DFT results

According to r²SCAN+rVV10, the (100) face of CuP10 (P-1, triclinic) (terminated by 4 P, with 3 P beneath, from the bulk band edges) has an electron affinity (EA) of 3.99 eV.
According to r2SCAN meta-GGA, the (111) surface of B-Nb2O5 (C2/c) (ending in O over O and O, from the bulk band edges) has an electron affinity (EA) of 4.49 eV. In the lab, Nb2O5 (phase not stated) shows an electron affinity of 4.25 eV.
At the HSE06 hybrid DFT level, the (11-1) surface of LuCu2O4 (C2/c) (ending in O over O and 3 Cu, from the bulk band edges) shows an electron affinity (EA) of 6.56 eV.
According to r²SCAN+rVV10, the (010) face of AgLaS2SeSr (Cmcm, orthorhombic) (Sr-terminated, with 2 S beneath, from the bulk band edges) has an electron affinity (EA) of 1.68 eV.
At the r²SCAN+rVV10 level, the (10-1) face of C18H10Cl8CuF4N2S2 (P-1, triclinic) (H-terminated, with Cl beneath, from the bulk band edges) shows an electron affinity (EA) of 4.14 eV.
According to HSE06 hybrid DFT, the (001) face of Ba2CaN4W (Fddd, orthorhombic) (Ba-terminated, with Ca beneath, from the bulk band edges) has an electron affinity (EA) of -0.33 eV.
At the HSE06 hybrid DFT level, the (10-10) surface of LaInO3 (P63cm) (ending in O over LaInO, O and LaInO3, from the bulk band edges) shows an electron affinity (EA) of 2.44 eV.
According to r2SCAN meta-GGA, the (001) face of stannite-type Ag2FeS4Sn (terminated by half a plane of Ag, with 2 S, pattern: 2 of 2 that end so beneath, from the bulk band edges) has an electron affinity (EA) of 4.11 eV.
According to r²SCAN+rVV10, the (12-30) face of AcCl3 (P63/m, hexagonal) (Cl-terminated, with Cl, Ac and 2 Cl beneath, from the bulk band edges) has an electron affinity (EA) of 2.61 eV.
At the r²SCAN+rVV10 level, the (0001) face of Bi4SnTe7 (P-3m1, trigonal) (Te-terminated, with Bi, Te and Bi beneath, from the bulk band edges) shows an electron affinity (EA) of 4.44 eV.
According to r2SCAN meta-GGA, the (010) face of double perovskite La2LiO6Sb (O-terminated, with O and La beneath, from the bulk band edges) has an electron affinity (EA) of 1.61 eV.
At the r²SCAN+rVV10 level, the (121) face of As4BeCdSn2 (I-4, tetragonal) (terminated by half a plane of As, with Sn beneath, from the bulk band edges) shows an electron affinity (EA) of 4.28 eV.
At the HSE06 hybrid DFT level, the (110) face of Ba2O5Sc2 (C2/c, monoclinic) (terminated by half a plane of O, with O and Ba beneath, from the bulk band edges) shows an electron affinity (EA) of 0.91 eV.
At the HSE06 hybrid DFT level, the (001) face of CoInS3Ti (P21/m, monoclinic) (S-terminated, with TiS beneath, from the bulk band edges) shows an electron affinity (EA) of 4.59 eV.
According to HSE06 hybrid DFT, the (10-10) surface of MgZn7O8 (P3m1) (ending in Zn2O2 over Zn2O2 and MgZnO2, from the bulk band edges) has an electron affinity (EA) of 4.23 eV.
At the r2SCAN meta-GGA level, the (10-1) surface of Sr2YbTaO6 (P21/c) (ending in O over O and O, from the bulk band edges) shows an electron affinity (EA) of 4.59 eV.
At the HSE06 hybrid DFT level, the (101) face of AgCd2GaSe4 (I-42m, tetragonal) (terminated by half a plane of Ag, with Se beneath, from the bulk band edges) shows an electron affinity (EA) of 4.60 eV.
At the r²SCAN+rVV10 level, the (101) face of AgAl2CuTe4 (I-4, tetragonal) (Ag-terminated, with Te beneath, from the bulk band edges) shows an electron affinity (EA) of 3.46 eV.
According to r2SCAN meta-GGA, the (20-1) face of Ga4O8Ti (C2/m, monoclinic) (O-terminated, with Ga beneath, from the bulk band edges) has an electron affinity (EA) of 6.02 eV.
At the HSE06 hybrid DFT level, the (100) surface of KNd2CuS4 (Cmcm) (ending in KNd2CuS4 over KNd2CuS4, from the bulk band edges) (remark: 4f levels left out) shows an electron affinity (EA) of 3.22 eV.
At the r²SCAN+rVV10 level, the (10-10) face of CeCl6Cs2 (P-3m1, trigonal) (CsCl-terminated, with 2 Cl beneath, from the bulk band edges) shows an electron affinity (EA) of 4.95 eV.
At the r²SCAN+rVV10 level, the (110) face of HgMg3Te4 (P-43m, cubic) (Mg2Te2-terminated, with MgHgTe2 beneath, from the bulk band edges) shows an electron affinity (EA) of 4.22 eV.
At the HSE06 hybrid DFT level, the (011) face of Ag2O8PdS2 (P-1, triclinic) (Ag-terminated, with O beneath, from the bulk band edges) shows an electron affinity (EA) of 3.84 eV.
According to HSE06 hybrid DFT, the (110) face of I4O12Pu (P42/n, tetragonal) (O-terminated, with I2O2 beneath, from the bulk band edges) has an electron affinity (EA) of 5.71 eV.